{"compound": "clean (100)-oriented MgO surface", "system": "surface Mg atom (bonded to 5 O, and to F of the adsorbate; 0.1 Å above the adsorbate-free surface's top heavy atom; one of 2 alike) beside intact adsorbed ClF3, areal coverage of 0.71 per square nanometer", "method": "HSE06 ΔSCF on r2SCAN+rVV10 geometries", "remark": "its lab check passed, but had no case like this; at best metastable, as a reacted form is lower", "core-level Mg 2p3/2 binding-energy shift (relative to the substrate's own line) [eV]": 0.74}